Computed values

clean strained Si(001)-(2×1), ε_∥ = −1.5%, neutral In atom on Si's site, 2.29 nm² cell by r2SCAN+rVV10 (remark: includes a rearrangement of the surface) => mean length of the In atom's bonds to the host (in the fourth atomic layer (under a dimer row)) 2.60 Å